Computed values

We ran DD-PBE0 on HSE06 geometries on a vacancy on the B sublattice (V(B)) in BN (boron nitride) (space group F-43m, no. 216) (charge -1, spin 1, about Cs symmetry, nucleus: B with 4 N at 1.51 to 1.60 Å, 3.04 Å from the atom with the most spin, mean of 2 alike) and found that its ¹¹B Fermi contact term A_iso is -4.56 MHz, its dipolar hyperfine coupling T of ¹¹B (A∥ = a_iso + 2T) is 1.06 MHz, its e²qQ/h for ¹¹B is -0.73 MHz and its net spin within the atom's Voronoi cell is -0.001 electrons.
We ran DD-PBE0 on HSE06 geometries on B on Al's site next to a vacancy of Al in wurtzite AlN (space group P63mc) (charge 0, spin 3/2, about C1 symmetry, nucleus: B with 4 N at 1.59 to 1.67 Å, part of the defect, 1.59 Å from the atom with the most spin) and found that its ¹¹B Fermi contact term A_iso is -7.59 MHz, its dipolar hyperfine coupling T of ¹¹B (A∥ = a_iso + 2T) is 0.89 MHz, its e²qQ/h for ¹¹B is -0.33 MHz and its net spin within the atom's Voronoi cell is -0.011 electrons.
We ran DD-PBE0 on HSE06 geometries on the B–B complex (B(Si)–B(Si)) in beta-silicon nitride (charge -1, spin 1/2, about Cs symmetry, nucleus: B with 4 N at 1.56 to 1.73 Å, part of the defect, 1.73 Å from the atom with the most spin) and found that its ¹¹B Fermi contact term A_iso is -16.8 MHz, its dipolar hyperfine coupling T of ¹¹B (A∥ = a_iso + 2T) is 1.85 MHz, its e²qQ/h for ¹¹B is 0.82 MHz and its net spin within the atom's Voronoi cell is -0.011 electrons.
When the B–N complex (B(Ga)–N(i)) in wurtzite gallium(III) nitride (space group P63mc, no. 186) (charge +1, spin 1, about Cs symmetry, nucleus: B with 4 N at 1.60 to 1.65 Å, part of the defect, 1.61 Å from the atom with the most spin) is calculated with r2SCAN on HSE06 geometries (remark: in a test radical the isotropic part was over 25% off the all-electron value), the ¹¹B Fermi contact term A_iso is 18.0 MHz and the dipolar hyperfine coupling T of ¹¹B (A∥ = a_iso + 2T) is 5.02 MHz.